Computed values

| crystal | space group | case | theory | remark | result |
|---|---|---|---|---|---|
| the reaction Si(CH3)2* → SiCH3* + CH3* on Ru(0001) | - | - | optB88-vdW//rev-vdW-DF2 | not checked against measurements | surface reaction energy ΔE, each adsorbate in its own cell -0.45 eV |
| m-hafnium oxide | - | (V<sub>O</sub> + In<sub>Hf</sub>) complex, 3-fold Hf-coordinated O site, mean distance 2.08 Å, total magnetic moment 1 μB for q = 0 and 0 μB for q = -1 | HISS | one charge is never the lowest (negative U); the host also self-traps holes; such values missed their lab check | vertical transition energy for radiative hole capture, initial charge state -1 2.36 eV; vertical optical ionization energy, hole to the valence band, initial charge state 0 5.58 eV |
| low-density a-InGaZnO<sub>4</sub> (ρ = 5.53 g/cm³) | - | Zn atom (bonded to 3 O and 1 H; to 4 O without the defect; 1.74 Å from the defect) at interstitial H (charge -1; as H on metal; nearest metals Zn at 1.6 Å, Zn at 1.7 Å, In at 2.3 Å, Ga at 3.3 Å and Zn at 3.5 Å) | LAK on r2SCAN geometries | such values missed their lab check; a learned potential made the glass; usually not the lowest form at this charge | ⁶⁷Zn quadrupole coupling constant (C_Q) 38.5 MHz |
| K single atom + V_Se(top) in free-standing 1T-HfSe<sub>2</sub> monolayer | - | - | rev-vdW-DF2 on r2SCAN+rVV10 geometries | the same calculation in r2SCAN+rVV10 missed its lab check; may not be converged | transition-state energy for penetration relative to the free atom 2.29 eV; saddle-point energy for permeation through the sheet, relative to an adatom on the pristine sheet 4.79 eV |
| breaking of the Si-Ge bond in a cluster model of SiGe, SiHF<sub>2</sub>-GeH<sub>3</sub>, on reaction with OH⁻ in the aqueous phase | - | 1 M etchant, 3 more waters treated explicitly, associative channel | ωB97M-V/C-PCM//B3LYP-D4 | this method missed its lab check; no saddle was found, so a constrained structure stands in for it | Gibbs energy of activation for TS1 measured from the separated reactants (Si-O formation and H transfer, 25 °C) 36.0 kJ/mol |
| rutile tin dioxide | P4<sub>2</sub>/mnm | point defect Pb<sub>Sn</sub> | DFT-r2SCAN | this charge state isn't settled | distance between Pb and its nearest neighbor O in the +1 charge state 2.09 angstrom; Pb displacement from the ideal lattice site, charge state +1 0.08 angstrom |
| a-SiO<sub>2</sub> with OH coverage of 4.1 nm⁻² | - | O atom (in C2H8NOSi; bonded to H and Si; accepting an H bond from O, donating an H bond to O) of the adsorbed product of the step O-SiH(NMe2)2* + H2O → O-SiH(NMe2)(OH)* + HNMe2 (earlier: SiH(NMe2)3 binds at O-H and loses NMe2 as HNMe2), 0.69 nm⁻² coverage | HSE06 ΔSCF on r2SCAN+rVV10 geometries | its lab check passed, but had no case like this; one small patch, and a learned potential made the glass; the surface is metastable, as it has a lower form; the product may have lower forms | oxygen 1s ionisation energy referred to the adsorbate-free surface's vacuum level after calibration against a single measured line 538.04 eV; XPS chemical shift of O 1s from the substrate component -0.13 eV |
| copper | Fm-3m | cleavage fracture on a (111) plane decorated with Zn_Cu substitutional defects, 4.52 Zn atoms/nm² (1 per 4 primitive surface cells), charge-neutral supercell, cleaved between atomic layers 2.06 Å apart | PBEsol on rescaled r2SCAN geometries | not checked against measurements | Griffith work of fracture after relaxation (both fracture surfaces together) 3.09 J/m2 |
| the reaction cyclo[C(CHCH3)CHCHCHCH]* + O* → cyclo[C(CHCH2)CHCHCHCH]* + OH* on Mo(110) | - | - | rev-vdW-DF2 | - | transition-state C–H bond length for the bond being broken 1.60 angstrom; H···O distance in the TS geometry (bond making) 1.22 angstrom; abs(ν<sub>imag</sub>) at the TS, rigid slab 1315 cm⁻¹; net QTAIM charge on the adsorbate in the transition state -2.04 e; ZPE difference between transition state and initial state -0.15 eV |
| BCl3 adsorbed on a free sheet of graphene | - | coverage 0.77 per nm², intact | r2SCAN+rVV10 | - | deformation energy of the surface 0.00 eV; E(adsorbate in adsorbed geometry) − E(relaxed free adsorbate) 0.00 eV; ΔE<sub>int</sub> of the deformed adsorbate and slab -0.38 eV; adsorption energy contribution from nonlocal vdW correlation -0.24 eV; ΔZPE of adsorption 0.01 eV; highest adsorbate harmonic frequency 943 cm⁻¹ |
| the reaction AlHI2* → AlHI* + I* on Al-terminated Al3Ti(110) | - | - | harmonic transition-state theory on RPBE//rev-vdW-DF2 | - | log10(k<sub>f</sub>/s⁻¹) at 200 °C 9.9; log10(k<sub>f</sub>/s⁻¹) at 300 °C 10.4; log10(k<sub>f</sub>/s⁻¹) at 400 °C 10.7; base-10 logarithm of the per-site reverse rate constant in s⁻¹ at 300 °C and unit coverages 11.5; common logarithm of the reaction probability per molecule striking the surface from the gas at 300 °C 0.0 |
| amorphous In-Ga-Zn oxide (In:Ga:Zn = 3:1:1) | - | Ga atom (bonded to 4 O; 3.31 Å from the defect) at an O vacancy holding one H (charge +1; as H on metal; the missing O was bonded to 1 In and 3 Zn; nearest metals In at 2.0 Å, Zn at 2.1 Å, Zn at 2.2 Å, Zn at 2.7 Å and Zn at 3.2 Å) | LAK on r2SCAN geometries | such values missed their lab check; a learned potential made the glass | ⁷¹Ga quadrupole coupling constant (C_Q) -23.6 MHz |
| dissociation of adsorbed CH<sub>3</sub>CCH<sub>3</sub> into adsorbed CH<sub>3</sub>CCH<sub>2</sub> and H on the Co/Si-terminated CoSi(100) surface | - | - | harmonic transition-state theory on RPBE//rev-vdW-DF2 | - | log10(k<sub>f</sub>/s⁻¹) at 200 °C 11.0; log10(k<sub>f</sub>/s⁻¹) at 300 °C 11.4; log10(k<sub>f</sub>/s⁻¹) at 400 °C 11.7; base-10 logarithm of the per-site reverse rate constant in s⁻¹ at 300 °C and unit coverages 9.8 |
| amorphous 5:1:6 indium-gallium-zinc oxide | - | O atom (bonded to 2 In and 2 Zn at 1.97 to 2.24 Å), quenched structure 3, no defects | HSE06 on r2SCAN geometries | such values missed their lab check; a learned potential made the glass; the sign means little, as η is near 1 | electric quadrupole coupling constant C_Q of the O-17 nucleus -2.26 MHz |
| pseudomorphic Re/V(110) | - | - | RPBE | the same calculation in r2SCAN+rVV10 missed its lab check on wetting | ΔE per atom for adding monolayer 1 from unstrained bulk metal (< 0 for wetting) -0.26 eV; per-atom energy of added monolayer 2 with the unstrained bulk metal as zero 0.48 eV; per-atom energy of added monolayer 3 with the unstrained bulk metal as zero 0.25 eV; difference in surface energy between the 1 ML-covered and clean substrate, film atoms referenced to the bulk metal -0.64 J/m2; monolayer binding energy per adatom, relative to atoms in vacuum, for the first ML (> 0 if bound) 7.30 eV; energy per atom to bury the first monolayer beneath the top substrate layer -0.14 eV |
| reactant-complex minimum on the gas-phase potential energy surface for HfCl<sub>4</sub> + B(OH)(OSiH<sub>3</sub>)<sub>2</sub> → Hf(OB(OSiH<sub>3</sub>)<sub>2</sub>)Cl<sub>3</sub> + HCl | - | singlet; second reactant: a molecular model of boron's hydroxyl; surface modeled: silica | r2SCAN-D4//ωB97X-D3(BJ) | not checked against measurements | enthalpy change from the free reactants at 298 K -56.2 kJ/mol |